First-principles data

Cmcm FeAl₆(001)/F-43m ZnS(110); r2SCAN+rVV10; shortest nearest-neighbor distance across the interface 2.30 angstrom; interface dipole -0.0716 eV
Im-3m Fe(110)/F-43m BeS(110) contact; r2SCAN+rVV10 with HSE06 band edges (remark: this method failed a lab check: a barrier's change between two metals on one substrate); ΦBn 1.38 eV; ΦBp 2.70 eV